Simulation summary

We ran HSE06 ΔSCF on r2SCAN geometries on a Zn atom (neighbours O at 1.97, 1.99 and 2.02 Å; H at 1.66 Å; nearest metal Zn at 3.02 Å; 1.66 Å from the defect) at an O vacancy holding one H (charge -1; as H on metal; the missing O was bonded to 2 In and 2 Zn; nearest metals In at 1.7 Å, Zn at 1.9 Å, In at 2.1 Å, Zn at 2.4 Å and Ga at 3.4 Å) in amorphous InGaZnO₄ cooled from the melt at 3 K/ps (remark: not checked against measurements; a learned potential made the glass; it may ionize in a larger cell; metals trap two of the electrons, and in HSE06 such forms are almost never as stable as charge +1; without the cell's charged background, about 0.2 eV higher per unit of positive charge) and found that its Zn 2p core-level binding energy shift relative to the Zn average in the defect-free film is 0.04 eV.

We ran ωB97M-V//ωB97X-D3(BJ) on the gas-phase protolysis MoH2(EtCp)2 + CH3OH → MoH(CH3O)(EtCp)2 + H2 and found that its Eckart tunneling coefficient of the highest-lying transition state at 100 °C is 2.2, its Eckart tunneling coefficient of the highest-lying transition state at 200 °C is 1.6, its Eckart tunneling coefficient of the highest-lying transition state at 300 °C is 1.4 and its Eckart tunneling coefficient of the highest-lying transition state at 400 °C is 1.2.

We ran r2SCAN with semicore states on an O atom (bonded to 3 Ga at 1.84 to 2.13 Å) in amorphous Ga₂O₃ (quenched, defect-free, sample ID 5) (remark: such values missed their lab check; a learned potential made the glass) and found that its ¹⁷O quadrupolar coupling constant C_Q is 6.45 MHz.

We ran r2SCAN+rVV10 on the etch step (*Ge)2(*GeH)Ge(SH) + HF(g) + HF(g) → (*Ge)(*GeH)GeF(SH) + *GeH + HF(g) (HF breaking the Ge-Ge back bond, with a second HF as the proton's relay) on germanium (100)-(2×1) whose dimers each hold one SH and one hydrogen, with all SH on the same side of the row (one Ge atom whose starting neighbours are S at 2.26, Ge at 2.45, Ge at 2.46 and Ge at 2.50 Å, A = 1.28 nm²) (remark: not checked against measurements) and found that its combined adsorption energy of the two reactant molecules before reaction (negative = exothermic) is -1.04 eV, its reaction energy from the separated reactants to the separated products is 0.43 eV, its best-site net reaction energy including product desorption, relative to the separated reactants is 0.13 eV and its energy of reaction from the isolated reactants to the adsorbed products, without desorption is -0.09 eV.

We ran rev-vdW-DF2//r2SCAN+rVV10 on the ligand transfer F* + HBr → Br* + HF, which hands Br to a top In atom (originally bonded to 3 O and 3 F) on F-covered bixbyite In₂O₃(111) with 3.4 F atoms per nm² (A = 1.78 nm² per surface cell) (remark: r2SCAN+rVV10 missed its lab check on barriers; a barrierless path may exist; the reagent may bind far more strongly at the surface's O) and found that its E_a from the adsorbed state is 0.42 eV.

We ran optB88-vdW//rev-vdW-DF2 on the reaction Ru(C6H6)(chd)* → Ru(cyclo[CCHCHCHCHCH])(chd)* + H* on Al-terminated RuAl(100) precovered with 6.2 CH3 per nm² (1.61 nm² cell, chd: 1,3-cyclohexadiene) (remark: the same calculation in rev-vdW-DF2 missed its lab check on clean surfaces' barriers; the barrier may be too high, as the path starts above the reactants' lowest state) and found that its activation energy from the adsorbed reactant is 2.30 eV and its transition-state energy relative to the gas-phase reactant is 1.31 eV.

We ran r2SCAN+rVV10 on a gain peak (mostly the symmetric Si-H stretch of SiH2 bonded to Cl and Sn) in the infrared difference spectrum (after less before, reacting groups only, field normal to the surface, 20 cm-1 line width) of the step SiH2Cl2(g) → SiH2Cl* + Cl* (at the two atoms of one dimer (bare Si and bare Sn)) on otherwise H-covered Si(001)-2×1 (2.4 nm² cell) (remark: not checked against measurements; the product may have lower forms) and found that its IR intensity increase ΔI per cell, as one line of the same peak height is 12 km/mol.

When an O atom (bonded to 1 In and 2 Zn at 1.86 to 2.07 Å) in amorphous InZnO_x (In/Zn = 1/1) (quenched, defect-free, sample ID 7) is calculated with r2SCAN with semicore states (remark: such values missed their lab check; a learned potential made the glass), the ¹⁷O quadrupolar coupling constant C_Q is 5.15 MHz.

We ran optB88-vdW//rev-vdW-DF2 on the reaction AlI3* → AlI2* + I* on Al-terminated Al3Ta(110) precovered with 17.9 Ta per nm² (1.4 nm² cell) (remark: the same calculation in rev-vdW-DF2 missed its lab check on clean surfaces' barriers; further bonds break past the saddle) and found that its transition-state energy relative to the gas-phase reactant is -4.23 eV and its coverage-induced shift of the transition-state energy from its clean-surface value, both relative to the gas phase is -1.91 eV.

When F-43m AlSb containing 5.4×10²⁰ cm⁻³ of Cd_Al defects (3.12% of Al sites) (neutral dopants periodically arranged on sites of -43m symmetry, undoped lattice constants from r2SCAN+rVV10) is calculated with r2SCAN meta-GGA (remark: not checked against measurements), the mean nearest-neighbour distance of cadmium is 2.761 Å, the displacement of the Cd atom from its ideal lattice site is 0.00 Å and the average nearest-neighbor distance of the replaced atom in the undoped crystal is 2.667 Å.

When the aqueous cleavage of the Si-N bond of Si(OSi(OH)3)(OH)2-NHSiH3 (a cluster model of nitride with silica on it) by OH⁻ with N(CH3)4⁺ (3 more waters included explicitly, 1 mol dm⁻³ etchant with its components already associated, proceeds associatively) is calculated with PBE0-D3(BJ)/SMD//B3LYP-D4 (remark: this method missed its lab check; the change with temperature is unreliable; ωB97M-V's Si-N barriers are far below those from measured etch rates), the log10(k_Eyring/s⁻¹) per bond at 80 °C with 1 mol/L pre-associated etchant is 5.1.

When a single Bi adatom at a type-A step edge (square microfacet) of Rh(111) is calculated with transition-state theory on RPBE with PBEsol's prefactor (remark: the same calculation in r2SCAN+rVV10 missed its lab check on barriers; the prefactor is assumed, and may be tenfold off), the exchange rate per path for step descent at 25 °C is 1.8 s⁻¹, the exchange rate per path for step descent at 100 °C is 440 s⁻¹, the exchange rate per path for step descent at 250 °C is 230000 s⁻¹ and the exchange rate per path for step descent at 400 °C is 7.4e+06 s⁻¹.

We ran rev-vdW-DF2//r2SCAN+rVV10 on the reaction O-SiH2(NEt2)* + H2O → O-SiH(NEt2)(OH)* + H2 (co-reactant's ligand exchange; following O-H* + SiH2(NEt2)2 → O-SiH2(NEt2)* + HNEt2; the grafted Si is bonded to one O of the surface) on low-cristobalite SiO₂(101) carrying 4.9 single (Q³) SiOH groups per 100 Å² (lateral cell size 1.63 nm²) (remark: not checked against measurements; includes a rearrangement after desorption) and found that its ΔE_des (gaseous product) is -0.51 eV.

We ran HSE06 hybrid DFT on the V_La–F_O pair in A-type La₂O₃ (charge -3, spin 1/2, on the O site with 4 La at a mean 2.39 Å, about Cs symmetry, nucleus: La with 7 O at 2.35 to 2.80 Å, 3.76 Å from the atom with the most spin, mean of 2 alike) (remark: hardly checked against measurements for such a metal; the orbital term is left out, and may be large; the isotropic part lacks core polarization) and found that its isotropic hyperfine constant a_iso of ¹³⁹La is -10.9 MHz and its lanthanum-139 axial hyperfine parameter b (with A∥ = a + 2b) is 3.41 MHz.

When the reaction H2* + Cl* → HCl* + H* on Al-terminated γ-TiAl(110) precovered with 11.0 Cl per nm² (lateral cell area: 1.37 nm²) is calculated with r2SCAN+rVV10//rev-vdW-DF2 (remark: the same calculation in rev-vdW-DF2 missed its lab check on clean surfaces' barriers; the layer has a lower arrangement that the search missed; the barrier may be too high, as the path starts above the reactants' lowest state; the surface itself rearranges; the layer rearranges into a lower form than its reference; may include a further rebuilding of the surface; the layer is metastable; the slab's lower magnetic state isn't used), the coverage-induced shift of the transition-state energy from its clean-surface value, both relative to the gas phase is 1.08 eV.

When B on N's site next to Mg on B's site in h-BN (space group P63/mmc) (at the measured lattice, charge 0, spin 1/2, about C1 symmetry, nucleus: Mg with 3 N at 1.92 to 2.15 Å, part of the defect, 2.28 Å from the atom with the most spin) is calculated with DD-PBE0 on HSE06 geometries (remark: the isotropic part lacks core polarization), the isotropic part of the ²⁵Mg hyperfine tensor is -18.4 MHz and the anisotropic ²⁵Mg hyperfine coupling constant b (A∥ = a + 2b) is -1.85 MHz.